gadolinium ruthenium boride GdRu2B2 in Fddd / LDA+U / magnetic moment 1.41 μB/atom
Zr-Fe-Cu compound Zr4FeCu3 in P4/mmm / PBEsol / magnetic moment 0.06 μB/atom